Calculated properties

Q: What does transition-state theory on HSE06-D3(BJ)//r2SCAN+rVV10 give for bis(acetylacetonato)dioxomolybdenum adsorbed on a full inhibitor layer of acetylacetone (enol) (bound by Hacac + OH* → C5H7O2* + H2O; 3.6 per nm²), less one molecule per cell, on amorphous Al2O3 with 7.2 OH per nm² (1.11 nm² cell, gas at 10 Pa) (remark: not checked against measurements; crowded by its periodic images; one patch of a glass that a learned potential made; the slab has a lower form; with estimated vibrations)?
A: The log10 of the equilibrium fractional coverage by the intact molecule, ignoring reactions (250 °C) is -4.8.

Q: What does transition-state theory on r2SCAN+rVV10 give for H2 adsorbed on TiN(111) with a full layer of O in the places of the next N, and H on one O in three, carrying the product of O-H* + WF6 → O-WF5* + HF (10 Pa gas pressure, 0.93 nm² cell) (remark: not checked against measurements)?
A: The log10 of the equilibrium fractional coverage by the intact molecule, ignoring reactions (250 °C) is -7.0.

Q: What does transition-state theory on ωB97M-V//r2SCAN+rVV10 give for HfCl4 adsorbed on a full inhibitor layer of pinacolborane (bound by HBpin + H* → BC6H12O2* + H2; 1.7 per nm²), less one molecule per cell, on amorphous Si3N4 with 4.3 NH2 and 4.3 NH per nm² (1.16 nm² cell, gas at 10 Pa) (remark: not checked against measurements; one patch of a glass that a learned potential made; the slab has a lower form; with estimated vibrations)?
A: The log10 of the equilibrium fractional coverage by the intact molecule, ignoring reactions (250 °C) is 0.0.

Q: What does transition-state theory on r2SCAN+rVV10 give for bis(N,N'-diisopropylacetamidinato)manganese adsorbed on a full inhibitor layer of (dimethylamino)trimethylsilane (bound by SiMe3(NMe2) + H* → SiC3H9* + C2H7N; 0.7 per nm²) on methylated a-SiO2 (SiOCH model) with 2.8 Si-CH3 and 1.4 OH per nm² (10 Pa gas pressure, 1.45 nm² cell) (remark: not checked against measurements; one patch of a glass that a learned potential made; the slab may have a lower form; with estimated vibrations)?
A: The log10 of the equilibrium fractional coverage by the intact molecule, ignoring reactions (250 °C) is -7.6.

Task: estimate the transition-state theory on rev-vdW-DF2//r2SCAN+rVV10 result for MoO2Cl2 adsorbed on a full inhibitor layer of aniline (bound by aniline + OH* → C6H6N* + H2O; 4.9 per nm²) on (0001) facet of wurtzite-type ZnO bearing 5.6 bridging hydroxyl (OH) groups per square nanometer (10 Pa gas pressure, 1.44 nm² cell) (remark: not checked against measurements; the polar slab has an unscreened field; with estimated vibrations).
Answer: log10 of the equilibrium fractional coverage by the intact molecule, ignoring reactions (400 °C) -11.1

Q: What does transition-state theory on optB88-vdW//r2SCAN+rVV10 give for AlCl3 adsorbed on a full inhibitor layer of aniline (bound by aniline → C6H6N* + ½ H2; 5.4 per nm²) on clean Cu(111) surface (10 Pa gas pressure, 1.48 nm² cell) (remark: not checked against measurements; with estimated vibrations)?
A: The log10 of the equilibrium fractional coverage by the intact molecule, ignoring reactions (250 °C) is -5.2.

Q: What does transition-state theory on optB88-vdW//r2SCAN+rVV10 give for Si2H6 adsorbed on a-HfO2 with a surface OH coverage of 6.7 per nm² (10 Pa gas pressure, 1.19 nm² cell) (remark: not checked against measurements; one patch of a glass that a learned potential made)?
A: The log10 of the equilibrium fractional coverage by the intact molecule, ignoring reactions (250 °C) is -5.2.

Q: What does transition-state theory on optB88-vdW//r2SCAN+rVV10 give for tricarbonyl(trimethylenemethane)ruthenium adsorbed on a full inhibitor layer of butylsilane (bound by SiH3(nBu) → SiC4H10* + H2; 6.3 per nm²) on clean Ru(0001) surface (10 Pa gas pressure, 1.57 nm² cell) (remark: not checked against measurements; the reference layer relaxed to a lower form; with estimated vibrations)?
A: The log10 of the equilibrium fractional coverage by the intact molecule, ignoring reactions (250 °C) is -9.7.

Task: estimate the transition-state theory on optB88-vdW//r2SCAN+rVV10 result for H2 adsorbed on Cu2O(100) with 5.6 bridging OH per nm² (a model of copper's native oxide), carrying the product of O-H* + Ru(EtCp)(dmpd) → O-Ru(EtCp)* + Hdmpd (1.43 nm² cell, gas at 10 Pa) (remark: not checked against measurements; the precursor's own reaction is doubtful).
Answer: log10 of the equilibrium fractional coverage by the intact molecule, ignoring reactions (250 °C) -7.7

Task: estimate the transition-state theory on rev-vdW-DF2//r2SCAN+rVV10 result for (cyclopentadienyl)trimethoxohafnium adsorbed on a full inhibitor layer of aniline (bound by aniline → C6H6N* + ½ H2; 2.7 per nm²), less one molecule per cell, on clean W(110) surface (10 Pa gas pressure, 1.48 nm² cell) (remark: not checked against measurements; with estimated vibrations).
Answer: log10 of the equilibrium fractional coverage by the intact molecule, ignoring reactions (250 °C) -10.7

Q: What does transition-state theory on r2SCAN+rVV10 give for tetrakis(dimethylamido)hafnium adsorbed on a full inhibitor layer of aniline (bound by aniline → C6H6N* + ½ H2; 3.4 per nm²), less one molecule per cell, on bare WC(0001), ending in W (0.88 nm² cell, gas at 10 Pa) (remark: not checked against measurements; crowded by its periodic images; the layer has a lower form; with estimated vibrations)?
A: The log10 of the equilibrium fractional coverage by the intact molecule, ignoring reactions (250 °C) is -4.4.

Task: estimate the transition-state theory on optB88-vdW//r2SCAN+rVV10 result for tricarbonyl(trimethylenemethane)ruthenium adsorbed on a full inhibitor layer of butanal (bound by butanal → C4H7O* + ½ H2; 6.1 per nm²), less one molecule per cell, on clean Co(0001) surface (10 Pa gas pressure, 1.47 nm² cell) (remark: not checked against measurements; the reference layer relaxed to a lower form; with estimated vibrations).
Answer: log10 of the equilibrium fractional coverage by the intact molecule, ignoring reactions (250 °C) -9.7

Q: What does transition-state theory on ωB97M-V//r2SCAN+rVV10 give for HfCl4 adsorbed on a full inhibitor layer of (dimethylamino)trimethylsilane (bound by SiMe3(NMe2) + H* → SiC3H9* + C2H7N; 3.3 per nm²) on Si0.5Ge0.5(100) with Si-OH and Ge-H on every dimer, zigzagging between the two sides of the row (10 Pa gas pressure, 1.22 nm² cell) (remark: not checked against measurements; one random arrangement of the alloy; with estimated vibrations)?
A: The log10 of the equilibrium fractional coverage by the intact molecule, ignoring reactions (250 °C) is -9.5.

Q: What does transition-state theory on r2SCAN+rVV10 give for H2 adsorbed on a full inhibitor layer of pyridine (bound by pyridine → C5H4N* + H*; 3.8 per nm²) on clean TiSi2(001) with the C54 structure (10 Pa gas pressure, 1.57 nm² cell) (remark: this method missed its lab check on layers' densities and losses; may be too slow, as its settled product isn't used; the slab has a lower form)?
A: The log10 of the equilibrium fractional coverage by the intact molecule, ignoring reactions (250 °C) is -9.8.

Task: estimate the transition-state theory on rev-vdW-DF2//r2SCAN+rVV10 result for bis(ethylcyclopentadienyl)ruthenium adsorbed on a full inhibitor layer of pyridine (bound by pyridine → C5H4N* + H*; 2.0 per nm²), less one molecule per cell, on amorphous MoO3 slab with a surface OH density of 4.1 per nm², modeling the native oxide on molybdenum (10 Pa gas pressure, 1.46 nm² cell) (remark: not checked against measurements; one patch of a glass that a learned potential made; with estimated vibrations).
Answer: log10 of the equilibrium fractional coverage by the intact molecule, ignoring reactions (250 °C) -7.2

Q: What does transition-state theory on r2SCAN+rVV10 give for MoCl5 adsorbed on a full inhibitor layer of acetylacetone (enol) (bound by Hacac + OH* → C5H7O2* + H2O; 2.5 per nm²) on disordered RuO2 on Ru(0001) with an OH density of 3.8 nm⁻² (ruthenium native-oxide model) (10 Pa gas pressure, 1.57 nm² cell) (remark: not checked against measurements; one patch of a glass that a learned potential made; with estimated vibrations)?
A: The log10 of the equilibrium fractional coverage by the intact molecule, ignoring reactions (400 °C) is -2.9.

Task: estimate the transition-state theory on HSE06-D3(BJ)//r2SCAN+rVV10 result for H2 adsorbed on amorphous Ta2O5 with 4.7 OH/nm² after O-H* + Ru(dmpd)2 → O-Ru(dmpd)* + Hdmpd (10 Pa gas pressure, 1.27 nm² cell) (remark: not checked against measurements; one patch of a glass that a learned potential made; the precursor's own reaction is doubtful; the reference surface relaxed to a lower form; the slab has a lower form).
Answer: log10 of the equilibrium fractional coverage by the intact molecule, ignoring reactions (250 °C) -7.2

Q: What does transition-state theory on r2SCAN+rVV10 give for Mo(CO)6 adsorbed on a full inhibitor layer of diethyl sulfide (bound by Et2S → C2H5S* + C2H5*; 2.6 per nm²), less one molecule per cell, on clean Mo(110) surface (10 Pa gas pressure, 1.54 nm² cell) (remark: not checked against measurements; the adsorbed molecule has taken so much charge that it has all but reacted; the inhibitors move aside, over an unknown barrier; the reference layer relaxed to a lower form; with estimated vibrations)?
A: The log10 of the equilibrium fractional coverage by the intact molecule, ignoring reactions (250 °C) is 0.0.